Calculated properties

cubic antiperovskite K₃OBr by DFT-r2SCAN => self-trapped hole (STH) level above E_v 1.06 eV, self-trapping energy of the hole polaron 0.434 eV
rubidium peroxide (space group Immm, #71) by DFT-r2SCAN => self-trapped hole (STH) level above E_v 1.65 eV, self-trapping energy of the hole polaron 0.679 eV
Y3ScO6 (space group R-3) by DFT-r2SCAN => self-trapped hole (STH) level above E_v 1.47 eV, self-trapping energy of the hole polaron 0.48 eV
Mg₂Ge₃O₈ (space group C2/m, #12) by r²SCAN+rVV10 => self-trapped hole (STH) level above E_v 2.21 eV, self-trapping energy of the hole polaron 0.906 eV
MoAs₂O₇ (space group P2₁/c, #14) by r²SCAN+rVV10 => self-trapped hole (STH) level above E_v 1.34 eV, self-trapping energy of the hole polaron 0.45 eV
Mg₃Se₂S (space group Cc, #9) by r²SCAN+rVV10 => self-trapped hole (STH) level above E_v 0.61 eV, self-trapping energy of the hole polaron 0.173 eV
thallium metavanadate (space group Pbcm, #57) by r²SCAN+rVV10 => self-trapped hole (STH) level above E_v 1.93 eV, self-trapping energy of the hole polaron 0.745 eV
BiScO4 (space group P2/c) by DFT-r2SCAN => self-trapped hole (STH) level above E_v 1.24 eV, self-trapping energy of the hole polaron 0.434 eV